DFT results

r2SCAN-D4//ωB97X-D3(BJ) gives electron-impact ion-pair formation from gas-phase MoO2FCl giving MoO2F⁺ and Cl⁻ (remark: not checked against measurements) a thermodynamic energy threshold E_thr at 0 K of 10.33 eV.

r2SCAN on r2SCAN+rVV10 geometries gives one H2O molecule in OSG network (SiCOH) of composition Si22C22O33H66 with as many CH3 groups as silicon atoms (lowest-energy solute site in one amorphous cell, centred 1.33 Å from the nearest atom of the solute-free host, minimum solute–host separation r(H–O) = 1.87 Å) (remark: not checked against measurements; the glass is a bond-switching model) a ΔE_sol (free gas → dissolved state, negative if exothermic) of -0.42 eV.

harmonic transition-state theory on r2SCAN+rVV10//rev-vdW-DF2 gives the reaction cyclo[C(CHCH2)CHCHCHCHCH]* → cyclo[C(CHCH)CHCHCHCHCH]* + H* on Mo(111) (remark: the same calculation in rev-vdW-DF2 missed its lab check on barriers) a log10 kf(200 °C) in s⁻¹ of 4.6, a log10 kf(300 °C) in s⁻¹ of 6.0, a log10 kf(400 °C) in s⁻¹ of 7.0, a log10 of the reverse rate constant in s⁻¹ at 300 °C, per site at unit coverages of 4.4 and a log10 of the reaction probability per incident gas molecule at 300 °C of 0.0.

r2SCAN+rVV10 gives the reaction Sn* + SiF4(g) → [1 Si in Sn's place]* + SnF4(g) at a top Sn atom (originally bonded to 5 O) on pristine rutile SnO2(110) (cell area 1.29 nm²) (remark: not checked against measurements; sensitive to the slab's thickness) a calculated reaction energy of the conversion reaction of 3.26 eV.

r2SCAN predicts that a Ga atom (bonded to 4 O at 1.82 to 1.85 Å) in amorphous Ga-Zn oxide (Ga:Zn = 5:1) (defect-free, quenched sample 1) (remark: such values missed their lab check; a learned potential made the glass) has a nuclear quadrupole coupling constant C_Q of ⁷¹Ga of 17.1 MHz and an asymmetry ηQ of the quadrupole coupling tensor of 0.17.

LDA gives TiO2 (anatase) (C2/m film, (101) orientation, biaxial strain of -0.5%, with a, b, c as in ideal anatase) (remark: the same calculation in PBEsol on the r2SCAN+rVV10 structure missed its lab check) an ion-clamped dielectric constant in the a direction of 6.85, an ε∞ (E ∥ b) of 6.95 and a cc component of the high-frequency dielectric tensor ε∞ of 6.27.

HSE06 ΔSCF on r2SCAN geometries gives O on N's site next to interstitial H in BN (space group F-43m) (charge 0, atom: B with 1 H at 1.11 Å and 3 N at 1.54 Å, 1.1 Å from the defect) (remark: such values missed their lab check, which had only other elements) a B 1s binding energy shift with respect to the pristine bulk of -1.59 eV.

r2SCAN+SOC + Boltzmann transport gives LaPt (space group Cmcm) (remark: the same calculation in r2SCAN missed its lab check) a phonon-limited electrical resistivity along a at 295 K of 21.5 μΩ·cm, a ρb(295 K), phonon-limited of 33.9 μΩ·cm, a ρc(295 K), phonon-limited of 15.9 μΩ·cm and a direction-averaged phonon-limited resistivity at 295 K of 21.6 μΩ·cm.

PBE0-D3(BJ) predicts that gaseous Co(C2Me2)(CO)2(NO) (C2Me2: 2-butyne) has a total dipole moment of 3.38 D, a highest occupied molecular orbital eigenvalue, ε_HOMO of -6.30 eV, a calculated H-L gap of 4.79 eV, a zero-point vibrational correction of 288.6 kJ mol⁻¹, a standard absolute molar entropy, 298 K of 491 J/(mol K) and a wavenumber of the strongest IR-active mode in the harmonic approximation of 1868 1/cm.

ωB97M-V/SMD//B3LYP-D4 predicts that the first transition state in the aqueous cleavage of the Si-O bond of Si(OSi(OH)3)F2-OSi(OH)3 (a cluster model of SiO2) by OH⁻ (3 further explicit waters, etchant at 1 mol/L, associative path; at this point: Si-O forms and H transfer) has a Wiberg bond index of the Si–O bond to the leaving group of 0.69, an IAO charge on the central Si atom of 1.99 e, an IAO charge q(O) of the leaving atom of -1.02 e and a Si-O WBO (bond being formed) of 0.37.

optB88-vdW//r2SCAN+rVV10 gives the reaction SiMe2(nBu)(NMe2) → SiMe2(nBu)* + NMe2* (SiMe2(nBu)(NMe2) = butyl(dimethylamino)dimethylsilane) on bare tungsten(110) (supercell area of 1.13 nm²) (remark: not checked against measurements) a reaction energy from the separated reactants to the adsorbed products of -1.61 eV.

RPBE//r2SCAN+rVV10 predicts that the etch step COF2(g) → COF (on 2 Si) + F (on 1 Si) (COF2 breaking its C-F bond) on bare Si(100) with tilted surface dimers in a p(2×2) arrangement (cell area 1.18 nm²) (remark: not checked against measurements) has a ΔE‡ relative to the adsorbed state of 0.42 eV, a transition-state energy vs. reactants at infinite separation of -0.35 eV and an activation energy of the reverse reaction of 1.98 eV.

LAK on r2SCAN geometries gives an In atom (neighbours O at 2.07, 2.11, 2.21, 2.27, 2.35 and 2.58 Å; nearest metal Zn at 3.04 Å; 5.05 Å from the defect) at an O vacancy holding one H (charge 0; as H on metal; the missing O was bonded to 1 In, 1 Ga and 1 Zn; nearest metals Ga at 1.8 Å, Zn at 1.9 Å, In at 2.7 Å, Zn at 3.0 Å and Zn at 3.3 Å) in non-crystalline In–Ga–Zn oxide with [In]:[Ga]:[Zn] = 2:1:2 (remark: a learned potential made the glass; it may ionize in a larger cell; this form is never the stable one in HSE06) an atomic s spin population ρs in the PAW sphere of 0.003 electrons, a p-orbital spin population in the atom's PAW sphere of 0.002 electrons and a d-orbital spin population in the atom's PAW sphere of 0.001 electrons.

LDA gives an α-In2Se3-type monolayer of Ga2S3 in its polar form (the polar form is taken with its fourfold metal below and sixfold above, doped by two symmetric gates, carriers at 300 K, atoms held fixed, steps are vacuum above minus below, each extrapolated to the plane midway between the outermost atoms) (remark: not checked against measurements) a potential step at a p-type carrier density of 10×10¹³ cm⁻² of -1263.9 mV, a potential step at a p-type carrier density of 3×10¹³ cm⁻² of -1441.9 mV, a potential step at a p-type carrier density of 1×10¹³ cm⁻² of -1490.8 mV, a ΔV (undoped) of -1514.8 mV, an electrostatic potential step at ne = 1×10¹³ cm⁻² of -1513.2 mV and an electrostatic potential step at ne = 3×10¹³ cm⁻² of -1506.5 mV.

HSE06-D3(BJ)//r2SCAN+rVV10 predicts that the reaction O-H* + MoCl5 → O-MoCl4* + HCl at a full inhibitor layer of acetic acid (bound by AcOH + OH* → C2H3O2* + H2O; 0.7 per nm²) on SiOCH model surface of methylated a-SiO2 (2.8 Si-CH3/nm², 1.4 OH/nm²) (supercell area of 1.45 nm²) (remark: not checked against measurements; one patch of a glass that a learned potential made; the slab may have a lower form) has an ETS − E(separated reactants) of 1.62 eV, a ΔE‡ (from the adsorbed state) of 2.28 eV, a change in transition-state energy on inhibition, inhibited minus uninhibited, most favourable site on each surface of 1.84 eV, a reaction energy from the separated reactants to the adsorbed products of -0.41 eV and an overall reaction energy, separated reactants to separated products of -0.07 eV.

r2SCAN on HSE06 geometries predicts that the H–H complex (H_i–H_i) in MgO (space group Fm-3m) (charge +1, spin 1/2, about D2h symmetry, nucleus: H with 1 O at 1.11 Å, 1 H at 1.27 Å and 2 Mg at 1.91 Å, part of the defect, 1.11 Å from the atom with the most spin, mean of 2 alike) (remark: this charge is never the stable one) has a ¹H isotropic hyperfine coupling constant of 154 MHz, an electron–nuclear dipolar coupling A_dip of ¹H (A∥ = A_iso + 2A_dip) of 43.9 MHz and an integrated spin magnetization in the atom's Voronoi volume of 0.201 electrons.

ωB97M-V/C-PCM//B3LYP-D4 with no outer waters gives the binding of C2O4²⁻ to [Co(C2O4)(H2O)4] in water to give [Co(C2O4)2(H2O)2]²⁻ and 2 H2O (ligand, in any protonation state: oxalate) (remark: the same calculation in ωB97M-V/SMD missed its lab check) a log stability constant (log₁₀ K) at 25 °C of 13.6.

HSE06 on r2SCAN geometries predicts that an In atom (bonded to 6 O; 2.81 Å from the defect) at interstitial H (charge -1; as a hydroxyl; nearest metals Ga at 2.4 Å, In at 2.5 Å, In at 2.8 Å, In at 3.2 Å and Zn at 3.3 Å) in a-InGaZnO4 (cooling rate 3 K/ps) (remark: such values missed their lab check, which had only other elements; a learned potential made the glass; it may ionize in a larger cell; metals trap two of the electrons, and in HSE06 such forms are almost never as stable as charge +1; includes a lasting rearrangement of the glass) has a ¹¹⁵In C_Q of 184 MHz.

optB88-vdW//rev-vdW-DF2 gives SiF3N(CH3)2(a) → SiF2N(CH3)2(a) + F(a) on the Si-terminated (10-12) face of TaSi2 (remark: not checked against measurements) an energy of reaction with all species adsorbed separately of -0.70 eV.

HSE06 on r2SCAN geometries gives an O atom (bonded to 2 In and 2 Zn; to 2 In and 1 Zn without the defect; 3.08 Å from the defect) at interstitial H (charge +1; as a hydroxyl; nearest metals Zn at 2.6 Å, In at 2.8 Å, Zn at 2.8 Å, In at 2.9 Å and Ga at 3.0 Å) in non-crystalline In–Ga–Zn oxide with [In]:[Ga]:[Zn] = 5:1:3 (remark: such values missed their lab check; a learned potential made the glass; includes a lasting rearrangement of the glass) an oxygen-17 quadrupolar coupling C_Q of -3.48 MHz.

r2SCAN gives a Ga atom (bonded to 4 O at 1.82 to 1.88 Å) in amorphous In-Ga-Zn oxide (In:Ga:Zn = 1:3:6) (defect-free, quenched sample 1) (remark: such values missed their lab check; a learned potential made the glass) a nuclear quadrupole coupling constant C_Q of ⁷¹Ga of -11.1 MHz and an asymmetry ηQ of the quadrupole coupling tensor of 0.12.

PBE0-D3(BJ) predicts that gaseous Cr(PF3)3 (remark: a ground state's spin is unsure) has a total dipole moment of 1.69 D, a highest occupied molecular orbital eigenvalue, ε_HOMO of -5.49 eV, a calculated H-L gap of 2.57 eV, a zero-point vibrational correction of 79.9 kJ mol⁻¹, a standard absolute molar entropy, 298 K of 565 J/(mol K) and a wavenumber of the strongest IR-active mode in the harmonic approximation of 838 1/cm.

HSE06 on r2SCAN geometries predicts that a Ga atom (bonded to 4 O; 3.09 Å from the defect) at an O vacancy (charge +2; the missing O was bonded to 1 Ga and 2 Zn; nearest metals Zn at 2.3 Å, Zn at 2.6 Å, Zn at 2.7 Å, Zn at 2.7 Å and Ga at 3.1 Å) in a-Ga-Zn-O (cation ratio Ga:Zn = 1:5) (remark: such values missed their lab check; a learned potential made the glass; includes a lasting rearrangement of the glass) has a nuclear quadrupole coupling constant C_Q of ⁷¹Ga of 27.0 MHz.

transition-state theory on optB88-vdW//r2SCAN+rVV10 gives the reaction SiMe2(nBu)(NMe2) → SiMe2(nBu)* + NMe2* (SiMe2(nBu)(NMe2) = butyl(dimethylamino)dimethylsilane) on amorphous HfO2 film surface with an areal OH density of 6.7/nm² (surface cell area 1.19 nm², p = 10 Pa) (remark: r2SCAN+rVV10 missed its lab check on sticking probabilities; a lower path may exist; crowded by its periodic images; one patch of a glass that a learned potential made; the product can fall back, so it assumes a further step that takes 1 s; with estimated vibrations) a log10 of the net turnover frequency in s⁻¹ at 150 °C, neglecting competing reactions of -20.5, a log10 of the net turnover frequency in s⁻¹ at 250 °C, neglecting competing reactions of -19.5, a log10 of the net turnover frequency in s⁻¹ at 350 °C, neglecting competing reactions of -19.2 and a log10 of the net turnover frequency in s⁻¹ at 450 °C, neglecting competing reactions of -19.0.

r2SCAN gives F trapped at a vacancy of N in TaN (space group P-6m2) (F coordinated by 6 Ta and 8 N) (remark: not checked against measurements) an interstitial F–vacancy binding energy without zero-point correction (positive = attractive) of 3.29 eV and a vacancy trapping energy of interstitial fluorine with zero-point correction (positive when trapping is favorable) of 3.35 eV.

r2SCAN+rVV10 predicts that a trivalent carbon defect bonded to three silicon atoms near the interface of SiO2 on the polar faces of 4H-SiC (0.8 Å into the 4H-SiC from interface 2, the C face, (000-1), of 4H-SiC against SiO2, total charge 0, reaction: C• + H2 → C-H + H) (remark: one path at one site in one model; the H2 is bound to the site; the released atom ends up bonded, not free; the start is hardly a minimum; the same calculation in HSE06 missed its lab check) has an IS energy referenced to the separated reactants, neutral dangling bond and gas-phase H2 of 0.99 eV.

rev-vdW-DF2 predicts that the reaction Ru(cymene)(tmm)(g) + 19 O2(g) → Ru(s) + 14 CO2(g) + 10 H2O(g) (cymene: p-cymene, tmm: trimethylenemethane) (remark: this method missed its lab check, putting depositions too far uphill) has a reaction energy from total electronic energies of -78.77 eV, a reaction free energy at 200 °C with each gas at 1 bar of -80.71 eV, a reaction free energy at 300 °C with each gas at 1 bar of -81.21 eV and a reaction free energy at 400 °C with each gas at 1 bar of -81.71 eV.

HSE06+rVV10 on r2SCAN+rVV10 geometries predicts that a single Pd atom on unsupported monolayer hexagonal BN with a six-atom ring hole passivated by 6 H, one per rim atom (remark: the same calculation in r2SCAN+rVV10 missed its lab check) has a binding strength at the deepest site, measured from the isolated atom (positive if bound) of 1.16 eV, an energy at the top of the pass-through barrier, relative to the atom far from the sheet of -1.13 eV, an energy at the most stable site relative to an adatom on the pristine sheet of -0.17 eV and a relative energy of the pass-through transition state (zero: adatom on pristine sheet) of -0.14 eV.

r2SCAN on r2SCAN+rVV10 geometries predicts that a surface N atom (bonded to 2 Al, and to S of the adsorbate; 0.4 Å above the adsorbate-free surface's top heavy atom) beside reacted SF6 (split into F3S (on N) and 3 × F (on Al)) on AlN(10-10) (clean surface) (adsorbate coverage of 1.08 per nm²) (remark: other products may be lower; less sure, as electrons probably drifted into a level that the hole pulls down) has a final-state Bader charge of N, including the core-hole charge of -1.44 e.

r2SCAN+rVV10//rev-vdW-DF2 gives Br loss from SiBrCH3* to give SiCH3* and Br* on Si-terminated C49-TiSi2(021) (a axis shortest, b axis longest) (remark: not checked against measurements) an energy of reaction with all species adsorbed separately of -0.74 eV.

r2SCAN+rVV10 gives Ge replacing Mo (Ge_Mo) in 2H-MoSe2 a distance between Ge and its nearest neighbor Se in the +1 charge state of 2.56 Å, a distance of the Ge atom from the lattice site, charge +1 of 0.05 Å, a distance between Ge and its nearest neighbor Se in the 0 charge state of 2.55 Å, a distance of the Ge atom from the lattice site, charge 0 of 0.05 Å, a distance between Ge and its nearest neighbor Se in the -1 charge state of 2.52 Å and a distance of the Ge atom from the lattice site, charge -1 of 0.08 Å.

RPBE//rev-vdW-DF2 predicts that the reaction chain-C6* → 2 CCC* on Ni/Si-terminated NiSi(111) (chain-C6: a chain of bare carbon atoms) (remark: not checked against measurements; the surface itself rearranges) has an energy of reaction with all species adsorbed separately of -0.55 eV.